HSE06, on the structure from r2SCAN+U, of the electrons alone, at long wavelengths predicts that Cr3MoO6 in R3, no. 146 has a birefringence of 0.042 and a refractive index of 2.412.